r2SCAN run on K2Na4BiAs [Pmm2] finished: density = 2.865 g/cm³, mean distance to the nearest neighbour = 3.164 Å, lattice constant a = 5.244 Å, lattice constant b = 6.826 Å, lattice constant c = 7.352 Å, mean distance from the Na site to its 6 nearest neighbours = 3.137 Å
r2SCAN run on CsRbK2CdAs2 [R3m] finished: density = 3.123 g/cm³, mean distance to the nearest neighbour = 3.101 Å, lattice constant a = 5.906 Å, lattice constant c = 29.51 Å, mean distance from the Cd site to its 2 nearest neighbours = 2.481 Å
r2SCAN run on Hf2ZrVN4 [Pmmm] finished: density = 10.22 g/cm³, mean distance to the nearest neighbour = 2.219 Å, lattice constant a = 3.194 Å, lattice constant b = 4.489 Å, lattice constant c = 6.289 Å, mean distance from the V site to its 6 nearest neighbours = 2.220 Å
r2SCAN run on MgHg2Zn2O5 [R3m] finished: density = 7.687 g/cm³, mean distance to the nearest neighbour = 2.001 Å, lattice constant a = 3.314 Å, lattice constant c = 43.34 Å, mean distance from the Hg site to its 4 nearest neighbours = 2.244 Å